First-principles data

[PBEsol] barium molybdenum fluoride (BaMo2F8) in Immm, (010) face, slab thickness = 4.2 Å (remark: not the ground state): VBM depth below vacuum = 4.7 eV
[PBEsol] cesium actinium sulfide (CsAcS2) in R-3m, (11-20) face, slab thickness = 11.1 Å: VBM depth below vacuum = 4.0 eV
[r2SCAN] Pt2S3Se, neutral sulfur antisite on the selenium site in a sheet, supercell of 36 atoms (remark: doubtful): VBM depth below vacuum = 6.4 eV
[r²SCAN+D3(BJ)] PtSSe in P-3m1, 2D slab, 1L (remark: doubtful): VBM depth below vacuum = 6.6 eV